First-principles data

| compound | symmetry | case | functional | result |
|---|---|---|---|---|
| orthorhombic WAu3 | Pmmn, no. 59 | under uniaxial strain of +0.75% in the [010] direction | r2SCAN | longest W–neighbour distance in the first coordination sphere 3.030 angstrom; average Poisson strain -0.281 % |
| WTi2Al3 | Amm2 | +2.4% uniaxial strain along [001] | r2SCAN | longest W–neighbour distance in the first coordination sphere 2.928 angstrom; average Poisson strain -0.824 % |
| B19 WIr | - | - | r2SCAN | longest W–neighbour distance in the first coordination sphere 2.799 angstrom |
| monoclinic NbWSe5 | P21/m, no. 11 | biaxially strained by +1.6% in the (100) plane | r2SCAN+rVV10 | longest W–neighbour distance in the first coordination sphere 2.824 angstrom; ε⊥ (normal to the (100) plane) -1.559 % |